Calculated properties

| Crystal | System | Method | Remark | Result |
|---|---|---|---|---|
| CH3NH* → CH3* + NH* on Mo(111) | - | harmonic transition-state theory on rev-vdW-DF2 | this method missed its lab check on barriers | log10 of the forward rate coefficient in s⁻¹ at 200 °C -2.2; log10 of the forward rate coefficient in s⁻¹ at 300 °C 0.5; log10 of the forward rate coefficient in s⁻¹ at 400 °C 2.4; log10 of the reverse rate coefficient in s⁻¹ per surface site at 300 °C, for unit coverages of the reacting species -5.7 |
| the reaction CH2NH* → CH2N* + H* on Ru(10-15) | - | harmonic transition-state theory on r2SCAN+rVV10//rev-vdW-DF2 | the same calculation in rev-vdW-DF2 missed its lab check on barriers | log10 of the forward rate coefficient in s⁻¹ at 200 °C 3.0; log10 of the forward rate coefficient in s⁻¹ at 300 °C 4.9; log10 of the forward rate coefficient in s⁻¹ at 400 °C 6.2; log10 of the reverse rate coefficient in s⁻¹ per surface site at 300 °C, for unit coverages of the reacting species -0.1; log10 of the reactive sticking coefficient at 300 °C 0.0 |
| the reaction RhCl* + H* → Rh* + HCl* on Rh(111) | - | harmonic transition-state theory on r2SCAN+rVV10//rev-vdW-DF2 | the same calculation in rev-vdW-DF2 missed its lab check on barriers; only an estimate, as no saddle converged; the slab's lower magnetic state isn't used | log10 k_fwd (s⁻¹ per site, unit coverages) at 200 °C -5.1; log10 k_fwd (s⁻¹ per site, unit coverages) at 300 °C -1.8; log10 k_fwd (s⁻¹ per site, unit coverages) at 400 °C 0.6; log10 of the reverse rate coefficient in s⁻¹ per surface site at 300 °C, for unit coverages of the reacting species 11.5 |
| reaction Si(CH3)(OC(CH3)(CHC(CH3)(O)))* → acac* + SiCH3* on Ir(111) | acac: acetylacetonate | harmonic transition-state theory on optB88-vdW//rev-vdW-DF2 | the same calculation in rev-vdW-DF2 missed its lab check on barriers | log10 of the forward rate coefficient in s⁻¹ at 200 °C 6.3; log10 of the forward rate coefficient in s⁻¹ at 300 °C 7.4; log10 of the forward rate coefficient in s⁻¹ at 400 °C 8.3; log10 of the reverse rate coefficient in s⁻¹ per surface site at 300 °C, for unit coverages of the reacting species 9.5 |